wurtzite CdSe (space group P6$_3$mc); r2SCAN+rVV10; lattice thermal conductivity in its best direction at 300 K by the Boltzmann equation in r2SCAN 5.60 W/(m K)